When a NbRh3/InP(110) Schottky junction is calculated with r2SCAN meta-GGA, the interface energy is 0.43 J/m².

We ran r2SCAN meta-GGA on interstitial Cu at the AlN/GaN(0001) interface (2.85·10¹⁴ at./cm²) and found that its segregation energy (from the interior of GaN) is 0.24 eV, its segregation energy (from the interior of AlN) is -0.58 eV and its partition energy (inside AlN less inside GaN) is 0.81 eV.

When I-42d CuGaTe2(103) on I-42d AgAlSe2(103) is calculated with HSE06 hybrid DFT (remark: not checked against measurements), the valence offset (film less substrate) is 1.22 eV and the conduction offset (film less substrate) is 0.12 eV.

We ran r²SCAN+rVV10 with HSE06 band edges on R-3m TlBiS2(0001) grown on F-43m CdS(111)A and found that its valence offset (film less substrate) is 0.99 eV.

We ran r²SCAN+rVV10 on I4/mmm Y2BiO2(101) on P4/mmm K2PdCl4(100) and found that its shortest distance across is 2.69 Å and its interface dipole is -0.68 eV.

When a Fm-3m NbN(100)/I4/mmm Y2BiO2(103) junction is calculated with r²SCAN+rVV10, the work of separation is 1.52 J/m², the shortest distance across is 2.12 Å and the contact potential is -0.84 eV.

We ran r²SCAN with hybrid band edges on the interface between amorphous Ba0.7Si0.3O1.3 and GaN (remark: a learned potential made the glass; this method failed a lab check: barrier for electrons) and found that its electron barrier is 1.608 eV.

When the junction between Al0.5625Ga0.4375As0.1875Sb0.8125 and Al0.75Ga0.25As0.5Sb0.5 on InP(001) is calculated with HSE06 + spin-orbit coupling, the electron barrier from the first layer into the second is 0.026 eV, the hole barrier from the first layer into the second is 0.398 eV, the calculated first layer's gap is 1.133 eV and the calculated second layer's gap is 1.557 eV.